Simulation summary

With r²SCAN (VASP), we obtain for interstitial Li at the (111) extrinsic stacking fault in Ge in Fd-3m, no. 227 (q = +1, with respect to the lowest-energy site in the bulk) (remark: not checked against measurements) an E_seg (0.4 Å from the fault midplane, coordinated by 4 Ge) of -0.038 eV, an E_seg (1.7 Å from the fault midplane, coordinated by 6 Ge) of 0.452 eV, an E_seg (3.3 Å from the fault midplane, coordinated by 6 Ge) of -0.094 eV, an E_seg (6.2 Å from the fault midplane, coordinated by 4 Ge) of -0.021 eV and an E_seg (10.3 Å from the fault midplane, coordinated by 4 Ge) of 0.001 eV. Calculations on substitutional Bi on the P sublattice at an anti-phase boundary on (110) in GaP in F-43m, no. 216 (after in-plane sliding from the ideal configuration, defect charge 0, with respect to the same defect in the bulk) with r²SCAN (VASP) (remark: not checked against measurements; the reference site may not be converged) yield a site energy ΔE with a coordination shell of 1 P and 3 Ga, 1.0 Å from the central plane of the planar defect of -0.260 eV, an E_seg (2.9 Å from the fault midplane, coordinated by 4 Ga) of 0.112 eV, an E_seg (4.8 Å from the fault midplane, coordinated by 4 Ga) of -0.036 eV and an E_seg (6.8 Å from the fault midplane, coordinated by 4 Ga) of 0.103 eV. Calculations on As on Al's site at the coherent twin boundary on (111) in Al in Fm-3m (relative to its site in the bulk) with PBEsol on rescaled r²SCAN geometries (VASP) (remark: not checked against measurements) yield a segregation energy in a hexagonally stacked layer 0.0 Å from the fault centre of -0.066 eV and an E_seg (cubic stacking, 2.3 Å from the fault midplane) of -0.036 eV. With PBEsol on rescaled r²SCAN geometries (VASP), we obtain for Hf_Si at a triple Shockley stacking fault (3SSF) of type (5,3) on (0001) in SiC in P6_3mc, no. 186 (polytype 4H, Zhdanov sequence running towards the Si face, q = 0, referenced to its cubic (k) site in the bulk) (remark: not checked against measurements) a site energy at 0.9 Å from the fault center toward the anion face (cubic stacking) of 0.152 eV, a site energy at 1.6 Å from the fault center toward the cation face (hexagonal stacking) of 0.200 eV and a site energy ΔE in a cubic stacking environment, 4.1 Å from the centre of the planar defect towards the cation-terminated face of 0.013 eV. With PBEsol on rescaled r²SCAN geometries (VASP), we obtain for interstitial lithium at a (110) antiphase domain boundary in GaAs in F-43m, no. 216 (boundary laterally shifted from the ideal geometry, q = +1, referenced to the defect's lowest-energy bulk site) (remark: not checked against measurements) a site energy ΔE with a coordination shell of 1 Ga and 3 As, 1.0 Å from the central plane of the planar defect of 0.038 eV and an E_seg (5.0 Å from the fault midplane, coordinated by 4 As) of -0.014 eV. Calculations on substitutional Sc on the Au site at the (111) intrinsic stacking fault in Au in Fm-3m, no. 225 (referenced to the corresponding site in the bulk crystal) with r²SCAN (VASP) (remark: not checked against measurements) yield a segregation energy in a hexagonally stacked layer 1.2 Å from the fault centre of 0.021 eV, an E_seg (cubic stacking, 3.6 Å from the fault midplane) of -0.006 eV, an E_seg (cubic stacking, 6.0 Å from the fault midplane) of 0.004 eV and an E_seg (cubic stacking, 10.7 Å from the fault midplane) of 0.003 eV. Calculations on Si-site C at the (111) ESF in Si in Fd-3m, no. 227 (charge state 0, relative to its bulk site) with HSE06 on r²SCAN geometries (VASP) (remark: not checked against measurements) yield an E_seg (cubic stacking, 1.2 Å from the fault midplane) of 0.018 eV, a segregation energy in a hexagonally stacked layer 2.0 Å from the fault centre of 0.040 eV and an E_seg (cubic stacking, 5.1 Å from the fault midplane) of 0.000 eV. With PBEsol on rescaled r²SCAN geometries (VASP), we obtain for Mg on Sc's site at the coherent twin boundary on (111) in Al3Sc in Pm-3m (a mirror twin, relative to its site in the bulk) (remark: not checked against measurements) an E_seg (0.0 Å from the fault midplane, coordinated by 12 Al) of -0.105 eV and an E_seg (2.3 Å from the fault midplane, coordinated by 12 Al) of -0.112 eV. Calculations on substitutional Sc on the In site at the (111) intrinsic stacking fault in InSb in F-43m, no. 216 (charge state 0, relative to its bulk site) with PBEsol on rescaled r²SCAN geometries (VASP) (remark: not checked against measurements) yield a site energy at 0.5 Å from the fault center toward the cation face (hexagonal stacking) of -0.080 eV and a site energy E_site in hexagonal (ABA) stacking at a distance of 3.3 Å from the central plane of the fault in the anion-face direction of -0.057 eV. Calculations on Ge_In at the (111) CTB in InP in F-43m, no. 216 (rotation twin, charge state +1, relative to the same bulk site on the lower-energy side of the polar boundary) with HSE06 on r²SCAN geometries (VASP) (remark: not checked against measurements; uncertain by about 0.005 eV from the potential step across the fault) yield a site energy E_site in hexagonal (ABA) stacking at a distance of 1.3 Å from the central plane of the fault in the anion-face direction of 0.028 eV and a site energy ΔE in a cubic stacking environment, 2.1 Å from the centre of the planar defect towards the cation-terminated face of -0.004 eV.